Ti2NbRu3 in P4/mmm by PBEsol => cell volume per atom 15 A^3/atom
Si₅Ge₇ in Cm, no. 8 by PBEsol => cell volume per atom 22 A^3/atom